DFT results

* CdHgZn₂S₄ (P-42m), silver substituting for zinc, 1/8 substitution: PET-OMat-S (machine-learned potential) energy of substitution 1.80 eV
* B2 FeAl, gallium substituting for iron, 1/16 substitution: MACE-MPA-0 (machine-learned potential) energy of substitution 0.92 eV
* CoNi₂InSb (P-6m2), mercury substituting for indium, 1/6 substitution: MACE-MPA-0 (machine-learned potential) energy of substitution 1.08 eV
* VPdNi₄ (F-43m), zinc substituting for palladium, 1/4 substitution: r2SCAN energy of substitution 0.03 eV
* SbP5 (Cm), Ge substituting for P (site 2 of 5), 1 in 30: HSE06+D3(BJ) (remark: doubtful: it includes the strain energy of another functional's geometry) energy of substitution -0.09 eV
* cubic Pt₃Al, silicon substituting for aluminum, 1/8 substitution: rev-vdW-DF2 (remark: doubtful: it includes the strain energy of another functional's geometry) energy of substitution 1.34 eV
* Y₂GaSi₂ (P4/mbm), copper substituting for gallium, 1/6 substitution: SevenNet-l3i5 (machine-learned potential) energy of substitution 0.16 eV
* TiPt₂Ga (Pmmn), aluminum substituting for gallium, 1/8 substitution: r2SCAN energy of substitution -0.65 eV
* chalcopyrite ZnSiAs₂, tellurium substituting for arsenic, 1/16 substitution: HSE06 (remark: doubtful: it includes the strain energy of another functional's geometry) energy of substitution 1.60 eV
* Heusler Co₂FeSi, nickel substituting for silicon, 1/8 substitution: AM05 (remark: doubtful: it includes the strain energy of another functional's geometry) energy of substitution 1.11 eV
* Mg2NiO4 (Imma), Co substituting for Ni, 1 in 8: r2SCAN+rVV10 energy of substitution -0.38 eV
* Mn₂Ge (P6₃/mmc), nickel substituting for germanium, 1/12 substitution: r2SCAN energy of substitution 0.22 eV